clean Ru(0001), reaction HfCp2Cl2 → C10H9Cl2Hf* + H* (by C-H scission; HfCp2Cl2 = dichlorobis(cyclopentadienyl)hafnium) at a full inhibitor layer of aniline (bound by aniline → C6H6N* + ½ H2; 1.9 per nm²), lateral cell area: 1.57 nm² by r2SCAN+rVV10 → reacting C-H distance at the transition state 1.48 Å, reacting H-Ru distance at the transition state 1.65 Å, reacting C-Ru distance at the transition state 2.11 Å